DFT results

| crystal | case | functional | remark | (0/-1) charge transition level above the VBM of amorphous Si3N4 [eV] |
|---|---|---|---|---|
| Si dangling bond (backed by three N) with added O near the interface of SiO2 on Si3N4 | 2.0 Å into the amorphous Si3N4 from interface 1 | HSE06 | one site in one model; a lower structure may be missing; the defect moves or rebonds away from this site; this method missed its lab check | 1.05 |